lanthanum palladium arsenide LaPdAs (I4_1md) by SevenNet-0 (machine-learned potential) (remark: without LO-TO splitting) → highest phonon wavenumber at q = 0 (without LO–TO splitting) 187 1/cm
CaLa2VO6 (R-3) by LC-ωPBE → magnetic moment per atom 0.10 Bohr magnetons per atom
AgAuC2N2S2 (Pmn2_1) by HISS → electron effective mass m* 0.69 m0
lead silicide Pb7Si (R3m) by r2SCAN → V/N 38.9 A^3/atom